Computed values

We ran r²SCAN on substitutional O on the As site next to an As vacancy in zinc-blende GaAs (F-43m) (net spin 1 μB at charge +1 and 0 μB at charge 0, in a metastable form at charge +1) (remark: one charge is never the lowest (negative U)) and found that its total mass-weighted distortion ΔQ (+1/0) is 10.67 amu^½ Å and its largest single-atom relaxation between charge states +1 and 0 is 0.85 Å.

We ran r2SCAN on HSE06 geometries on substitutional Mn on the Ga site next to a native N interstitial in hexagonal GaN (charge +1, spin 2, about Cs symmetry, nucleus: Ga with 4 N at 1.89 to 1.91 Å, 3.54 Å from the atom with the most spin) (remark: a state with opposed spins is lower; not HSE06's ground state; the isotropic part lacks core polarization; in a test radical the isotropic part was over 25% off the all-electron value) and found that its ⁶⁹Ga isotropic hyperfine coupling is -11.9 MHz and its axial hyperfine coupling constant b of ⁶⁹Ga (with A∥ = a + 2b) is -0.89 MHz.